Calculations on In$_3$Se$_2$S in Immm, No. 71 with MACE-MPA-0 (machine-learned potential) yield a volume of 25 Å³ per atom.

With r2SCAN+rVV10, we obtain for C$_7$H$_8$O$_2$Te in P$\bar{1}$, No. 2 (uniaxial strain ε = +0.75% along [010]) a volume of 10 Å³ per atom.

With PET-OMAD-S (machine-learned potential), we obtain for Cs2KRbSe6 in Cm a volume of 33 Å³ per atom.

Calculations on TiAl$_3$ in Fm$\bar{3}$m, No. 225 with GGA-PBEsol yield a volume of 16 Å³ per atom.